Calculated properties

Crystal & Symmetry & System & Theory & Remark & Result \\
\hline
Al$_{3}$B$_{2}$Fe$_{5}$ & P4/mbm & - & DFT (r2SCAN) & - & largest spin moment within a sphere 1.86 μB; best other order less best altermagnet -94 meV per magnetic atom \\
Ga$_{3}$In$_{2}$O$_{12}$Y$_{3}$ garnet & - & - & DFT (r2SCAN) & - & field gradient Vzz (Y) -4.23 ×10²¹ V/m²; field gradient's asymmetry (Y) 0.57; field gradient Vzz (In) -3.41 ×10²¹ V/m²; field gradient's asymmetry (In) 0.00; quadrupole coupling size (In) 63.6 MHz; highest NQR line (In) 10.6 MHz \\
MoRhTa$_{2}$ & P4/mmm & - & DFT (r2SCAN) & - & mean Bader basin volume (Ta) 14.6 Å³; mean Bader basin volume (Mo) 17.1 Å³; mean Bader basin volume (Rh) 18.9 Å³ \\
GaMo$_{5}$Nb$_{6}$ & Immm & - & DFT (r2SCAN) & - & plasma frequency 4.33 eV; rms Fermi velocity 4.62 ×10⁵ m/s; resistivity times mean free path 13.0 ×10⁻¹⁶ Ω m²; lowest plasma frequency 4.08 eV; highest plasma frequency 4.51 eV; resistivity times mean free path along best axis 11.4 ×10⁻¹⁶ Ω m² \\
C18H11BrCl2N2O & P-1 & - & r2SCAN+rVV10 & - & nearest neighbours (H–N) 1.01 Å; nearest neighbours (C–H) 1.08 Å; nearest neighbours (C–N) 1.16 Å; nearest neighbours (C–O) 1.34 Å; nearest neighbours (C–C) 1.36 Å; nearest neighbours (C–Cl) 1.73 Å \\
PtCu15Zn4 & P4/mmm & - & DFT (r2SCAN) & - & electrons per atom (filled shells, Pt 5d) 9.3; band centre from the Fermi level (filled shells, Pt 5d) -3.38 eV; electrons per atom (filled shells, Cu 3d) 9.8; band centre from the Fermi level (filled shells, Cu 3d) -3.10 eV; electrons per atom (filled shells, Zn 3d) 10; band centre from the Fermi level (filled shells, Zn 3d) -7.69 eV \\
PdIrBr6 & C2/m & 193Ir Mössbauer spectrum & r2SCAN+rVV10 & - & isomer shift against Ir metal (Ir) -1.33 mm/s \\
AgAuTe2Se2 & P2/c & - & r2SCAN+rVV10 & metallic, and in good metals electrons carry most of the heat & bulk over shear modulus 2.11; longitudinal sound speed 2.92 km/s; transverse sound speed 1.57 km/s; mean sound speed 1.75 km/s; Debye temperature 177 K; minimum lattice thermal conductivity 0.39 W/(m K) \\
Cs$_{2}$O$_{3}$Po & P321 & - & r2SCAN+rVV10 & - & volume 25.9 Å³/atom \\
Nb$_{2}$NiRh & P4/mmm & - & DFT (r2SCAN) & - & quadrupole coupling size (Ni) 6.69 MHz; highest NQR line (Ni) 3.35 MHz; field gradient Vzz (Rh) 0.43 ×10²¹ V/m²; field gradient's asymmetry (Rh) 0.00 \\
Ag5AlF8 & I-4 & - & DFT (r2SCAN) & - & hole mass (in the ab plane) 12 m_e; hole mass (along c) 18 m_e \\
FrGeAt3 & R3m & - & r2SCAN+rVV10 & - & mean Bader charge (Fr) 0.83 e; mean Bader charge (Ge) 0.51 e; mean Bader charge (At) -0.45 e \\
LuNa$_{5}$O$_{16}$W$_{4}$ & I4$_{1}$/a & - & DFT (r2SCAN) & - & mean Bader basin volume (Na) 8.8 Å³; mean Bader basin volume (Lu) 11.5 Å³; mean Bader basin volume (W) 10.6 Å³; mean Bader basin volume (O) 16.4 Å³ \\
Cl$_{6}$H$_{16}$N$_{5}$O$_{3}$Rh & R32 & - & r2SCAN+rVV10 & - & electrons per atom (filled shells, Rh 4d) 7.6; band centre from the valence band top (filled shells, Rh 4d) -1.89 eV; electrons per atom (filled shells, O 2p) 4.5; band centre from the valence band top (filled shells, O 2p) -4.16 eV; electrons per atom (filled shells, N 2p) 3.7; band centre from the valence band top (filled shells, N 2p) -8.33 eV \\
Ba$_{4}$In$_{3}$ & R-3m & - & DFT (r2SCAN) & - & computed band gap 0.00 eV \\
Ir$_{2}$La$_{5}$Rh & Cmcm & - & DFT (r2SCAN) & - & volume 33.6 Å³/atom \\
Nb$_{3}$Ru$_{4}$Sc & Pmmm & - & DFT (r2SCAN) & - & interband ε2 (3 eV) 28; interband ε2 (5 eV) 16 \\
H$_{4}$K$_{2}$Mg & I4/mmm & - & hybrid DFT (HSE06) & - & computed band gap 4.51 eV \\
Rh$_{2}$Y$_{2}$Zn & Immm & - & DFT (r2SCAN) & - & mean Bader charge (Y) 1.63 e; mean Bader charge (Rh) -1.56 e; mean Bader charge (Zn) -0.15 e \\
Pd$_{3}$Sc$_{2}$Zr & P4/mmm & - & DFT (r2SCAN) & - & nearest neighbours (Sc–Pd) 2.80 Å; nearest neighbours (Zr–Pd) 2.95 Å \\
GaMg$_{2}$ & P-62m & - & DFT (r2SCAN) & - & reflectance (450 nm) 79 %; reflectance (550 nm) 76 %; reflectance (633 nm) 74 %; reflectance (650 nm) 73 % \\
Ba$_{4}$O$_{12}$Pu$_{3}$Y & P-1 & - & r2SCAN+U & - & computed band gap with spin-orbit coupling 0.90 eV \\
C$_{16}$H$_{14}$O$_{6}$ & P-1 & - & r2SCAN+rVV10 & - & volume 8.8 Å³/atom \\
BaHInSi & P3m1 & - & hybrid DFT (HSE06) & - & computed band gap 0.97 eV \\